Simulation summary

compound; space group; theory; result
yttrium scandium zirconium oxide (Y2ScZrO); P4/mmm; r2SCAN meta-GGA; "electrons per atom (filled shells, O 2p) 4.9; band centre from the Fermi level (filled shells, O 2p) -5.81 eV"
Ag2PF6; C2/c; r2SCAN meta-GGA; "interband ε2 (3 eV) 0.19; interband ε2 (5 eV) 2.0"